DFT results

Calculations on Ba4N2I (No. 166) with r2SCAN+rVV10, for its lowest face yield a γ_s of 0.31 J m⁻² and a work function of 1.95 eV. With r²SCAN, we obtain for Ni3GaAlSi4 (Imm2) a theoretical density of 5.29 g/cm3, an energy relative to the most stable decomposition products of 14 meV per atom, an E_coh per atom of 4.77 eV per atom and a DOS at the Fermi level of 0.20 per eV per atom. With r²SCAN, we obtain for Y2HfN3 (P-3m1) a net spin moment of 0.00 μ_B/atom. Calculations on CsTi3Bi4 (R-3m) with r2SCAN+rVV10 yield a theoretical density of 8.15 g/cm3, an energy relative to the most stable decomposition products of -14 meV per atom, an E_coh per atom of 3.61 eV per atom and a DOS at the Fermi level of 0.49 per eV per atom. Calculations on Sr3PtHf2O9 (No. 14) with r²SCAN yield a bulk modulus B_0 of 174 GPa. Calculations on NaTl2Cd(PO4)3 (C2/c) with G0W0@r2SCAN yield a calculated E_g^G₀W₀ of 4.18 eV. Calculations on the (100) surface of Er2NiRhSb2 (No. 115) (no spin) with r2SCAN+rVV10 yield a surface energy of 1.50 J m⁻². With r²SCAN, we obtain for the (12-32) surface of TiVMoN3 (R3) a surface energy of 3.14 J m⁻². With r²SCAN, we obtain for the (112) surface of Ni3CuZn4 (No. 139) (no spin) a surface energy of 1.82 J m⁻². With r2SCAN+rVV10, we obtain for FrSbS3 (No. 4) a theoretical density of 4.49 g/cm3 and an energy relative to the most stable decomposition products of 43 meV per atom. Calculations on LiAl2VN4 (No. 121) with r²SCAN yield a bulk modulus B_0 of 165 GPa. Calculations on Ta2VSe2S4 (Cm) with HSE06 yield a calculated band gap of 1.02 eV.